DFT-r2SCAN predicts that PtTe [P63/mmc] has a N(E) within ~0.2 eV of E_F of 0.554 states/eV per atom and an average Fermi velocity of 6.442 10⁵ m/s. optB88-vdW gives ZrPtGa [P63/mmc] a N(E) within ~0.2 eV of E_F of 0.566 states/eV per atom. DFT-HSE06 gives AgCdSeF [P4/nmm] a N(E) within ~0.2 eV of E_F of 0.078 states/eV per atom. LAK predicts that W2Mo4RuAg [Pmmm] has a N(E) within ~0.2 eV of E_F of 0.994 states/eV per atom. DFT-r2SCAN predicts that L12 Rh₃Zr (+3.6% biaxial strain in (111), no Poisson relaxation) has a N(E) within ~0.2 eV of E_F of 0.904 states/eV per atom, an average Fermi velocity of 4.288 10⁵ m/s, an energy relative to the unstrained structure of 61.08 meV/atom and a half-trace of the in-plane stress tensor (compression negative) of 16.17 GPa. PBEsol+SOC gives NiCo2Ga3 [P4/mmm] a N(E) within ~0.2 eV of E_F of 0.526 states/eV per atom. DFT-r2SCAN gives tetragonal AgBaIn₂Zn [I4mm] (constrained to the BaMg₂AgZn lattice) a N(E) within ~0.2 eV of E_F of 0.487 states/eV per atom. optB88-vdW gives trigonal SeTeTi [P3m1] a N(E) within ~0.2 eV of E_F of 0.424 states/eV per atom and an average Fermi velocity of 3.124 10⁵ m/s.